Calculated properties

With PET-MAD-S 1.6 (machine-learned potential), we obtain for TiZrPbSrO₆ in Pmm2, No. 25 ([001] axis strained uniaxially by +3%) a volume of 13.7 Å³/atom.